HgGa2Se2Te2 in C2 by DFT (r2SCAN) => V/N 30 A^3/atom